{"compound": "ordered Ge₀.₅Si₀.₅C", "space_group": "P6̄m2", "system": "at 3 GPa", "method": "r2SCAN+D3(BJ)", "lattice constant a [Å]": 3.135, "lattice constant c [Å]": 6.485, "density [g/cm³]": 3.754, "mean distance to the nearest neighbour [Å]": 1.810, "shortest distance from C to its first shell of neighbours [Å]": 1.810, "longest distance from C to its first shell of neighbours [Å]": 1.810}